PBEsol ΔSCF on r²SCAN+rVV10 geometries run on MgO(111) (hydroxylated, bridging OH: 13.1 nm⁻²), surface Mg atom (bonded to 5 O, and to F of the adsorbate; 1.1 Å below the adsorbate-free surface's top heavy atom; Mg-O 1.99 to 2.16 Å, Mg-adsorbate F 1.96 Å) beside reacted WF6 (split into F5OW (with O from the slab, with no bond to the surface) and F (on Mg)), coverage 1.09 per nm² (remark: its lab check passed, but had no case like this; other products may be lower) finished: ΔBE(Mg 2p3/2) vs. the substrate peak = 0.37 eV
ωB97M-V/C-PCM//B3LYP-D4 run on Si–Si bond rupture in aqueous medium with F⁻ as the etching species (silicon represented by the cluster Si(SiH₃)(OH)₂–SiH₃), no further explicit waters, etchant at 1 mol/L, associative path (remark: this method missed its lab check; with so few waters the separated reactants lie too high, so the etchant seems too reactive) finished: G(product complex) − G(separated reactants) at 25 °C = -130.6 kJ mol⁻¹
DD-PBE0 + transition-state theory with r²SCAN prefactors run on interstitial H in amorphous In-Ga-Zn oxide (In:Ga:Zn = 1:3:2), 168-atom sample no. 3 (remark: a learned potential made the glass; the activation energy is too high, to judge by measurements) finished: log10 diffusion coefficient (cm²/s) of the defect with charge +1 at T = 100 °C = -22.9, log10 diffusion coefficient (cm²/s) of the defect with charge +1 at T = 200 °C = -18.7, log10 diffusion coefficient (cm²/s) of the defect with charge +1 at T = 300 °C = -15.8, log10 diffusion coefficient (cm²/s) of the defect with charge +1 at T = 400 °C = -13.8
RPBE at r²SCAN's lattice run on Si₂N₂O (space group Cmc2₁), defect pair of phosphorus replacing silicon and phosphorus replacing silicon, charge 0, C1 symmetry, local vibrational mode: the highest of 2, mainly a stretch of N-P (remark: its lab check passed, but had no case like this) finished: harmonic wavenumber = 1271 cm^-1
HISS run on zinc-blende GaSb, chromium replacing gallium, net spin 3 μB at charge 0 and 4 μB at charge -1 (remark: may be a broken-symmetry spin state; a real capture probably passes through an excited state; from an extrapolated curve; such barriers missed their lab check, and real ones can be far lower) finished: classical thermal barrier for electron capture from the 1D configuration-coordinate model, starting charge state 0 = 2.08 eV, ΔEb for e⁻ capture (Marcus), initial charge state 0 = 1.78 eV, ΔEb for hole capture, q = -1 (classical, from potential energy curves along the configuration coordinate) = 0.02 eV, Marcus barrier for valence-band hole capture by the -1 charge state = 0.01 eV
HSE run on 2H-WSe₂ (space group P6₃/mmc), antimony replacing selenium (remark: may be too deep; not checked against measurements) finished: acceptor ionization energy (0/1-) = 0.12 eV
r²SCAN run on 4H-SiC, defect pair of arsenic replacing silicon and phosphorus replacing silicon, 4H polytype, charge 0, Cs symmetry, local vibrational mode: the 2nd highest of 2, mostly of atoms other than the defect's P, in a phonon gap (remark: its lab check passed, but had no case like this; the structure may be metastable in r2SCAN) finished: harmonic wavenumber = 650 cm^-1
r²SCAN on HSE06 geometries run on corundum (Al₂O₃), defect pair of hafnium replacing aluminum and silicon replacing aluminum, charge +1, spin 1/2, about C3 symmetry, nucleus: O with 2 Al at 1.80 to 1.81 Å and 1 Hf at 2.04 Å, 2.39 Å from the atom with the most spin, mean of 3 alike (remark: this charge is never the stable one) finished: ¹⁷O quadrupolar coupling constant CQ = -2.54 MHz, site spin magnetisation (Voronoi-cell integration) = 0.111 electrons
rev-vdW-DF2 run on alpha-cristobalite SiO₂ (101) surface carrying 4.9 × 10¹⁴ single silanols/cm², band of the Si-O stretch of OH bonded to Si and Zr (one mode per cell) at the reacting site after the step Zr-O-H* + HfCl4 → Zr-O-HfCl3* + HCl (earlier: ZrCl4 binds at O-H and loses Cl as HCl, then H2O replaces the grafted group's Cl with OH, releasing HCl (three times)), 1.6 nm² cell (remark: the product may have lower forms) finished: average length of the bonds undergoing the stretching vibration = 1.696 Å
r²SCAN+rVV10 run on isolated Co adatom on Ag(111) under 1.5% biaxial tensile strain (remark: this method missed its lab check on metal adatoms) finished: adatom adsorption energy E_ads (gas-phase atom as zero, negative if bound) = -2.628 eV
DD-PBE0 on HSE06 geometries run on HfZrO₄ (space group Pc), defect pair of carbon replacing oxygen and tantalum replacing hafnium, polar orthorhombic phase, Hf and Zr in alternate (001) planes, charge 0, spin 1/2, on the O site with 2 Hf and 1 Zr at a mean 2.11 Å, about C1 symmetry, nucleus: Hf with 6 O at 2.05 to 2.25 Å and 1 C at 2.23 Å, 2.23 Å from the atom with the most spin (remark: hardly checked against measurements for such a metal; this charge is never the stable one; the isotropic part lacks core polarization) finished: isotropic hyperfine coupling constant of ¹⁷⁷Hf = -11.1 MHz, ¹⁷⁷Hf anisotropic hyperfine parameter b (A∥ = a + 2b) = 0.62 MHz
r²SCAN run on B atom replacing Si at the coincident-lattice interface between tetragonal MoSi₂(110) and the N-terminated (0001̄) face of wurtzite AlN, one solute atom per 0.71 nm², matched at 4:9 surface cells, rotated by 0.1°, AlN strained by -2.8% and -3.1% (remark: this method missed its lab check; an idealized interface, with no sites tried inside the AlN; the fracture surfaces are metastable; the conductor would break within itself first) finished: free-surface minus interface segregation energy per solute atom (Rice-Wang, negative = embrittling), with the solute on the MoSi₂ fracture surface = -0.78 eV, ΔW_sep (solute on the MoSi₂ fracture surface) = -0.18 J/m²
harmonic transition-state theory on RPBE//rev-vdW-DF2 run on loss of one H atom from adsorbed (CH₃)₃CNH₂ to the Ru(0001) surface, leaving CH₃C(CH₂)(CH₃)NH₂* and H*, at a PF₃ precoverage of 2.9 per nm², 1.02 nm² cell (remark: may be too fast, as any rise to the separated fragments isn't counted) finished: log10 of the forward rate constant in s⁻¹ at 200 °C = 2.1, log10 of the forward rate constant in s⁻¹ at 300 °C = 3.8, log10 of the forward rate constant in s⁻¹ at 400 °C = 5.1
r²SCAN molecular dynamics run on diamond(100)-(2×1), with one H on each dimer atom, recoil ejection of H from the surface, kick along the outward normal to the H atom, which has 1 H-C bond to the surface and is outermost, 1.01 nm² cell at 0 K (remark: not checked against measurements) finished: estimated outward kinetic energy of the ejected H atom after a recoil of 4.908 eV = 0.13 eV, estimated outward kinetic energy of the ejected H atom after a recoil of 6.765 eV = 2.05 eV
HSE06 (relaxed in HSE06) run on O-site Cl dopant in amorphous InGaZnO (In/Ga/Zn = 1/3/6), at an O site originally bonded to Ga at 1.82 Å, Ga at 1.83 Å, Zn at 1.98 Å (remark: a learned potential made the glass; not checked against measurements; one site in one model; one of its charges may have a lower form; the ion has left its site, so it's more like an interstitial near a neutral vacancy; includes a lasting rearrangement of the glass) finished: (1+/1-) thermodynamic transition level below the conduction band edge = -0.02 eV
HSE run on zinc-blende AlAs (space group F4̄3m), tin replacing aluminum, in its lowest form at each charge (remark: not checked against measurements) finished: E_f(strained) − E_f(unstrained) for q = +1 at EF = E_VBM, hydrostatic ΔV/V0 = -1.5% = 70 meV, E_f(strained) − E_f(unstrained) for q = +1 at EF = E_VBM, hydrostatic ΔV/V0 = +1.5% = -66 meV, change in defect formation energy at -2% biaxial strain in the (001) plane for charge state +1, with the Fermi level at the VBM = 171 meV, change in defect formation energy at +2% biaxial strain in the (001) plane for charge state +1, with the Fermi level at the VBM = 34 meV, ΔEf (q = +1, EF = E_VBM) at -1% strain under uniaxial stress along [110] = 85 meV, ΔEf (q = +1, EF = E_VBM) at +1% strain under uniaxial stress along [110] = 8 meV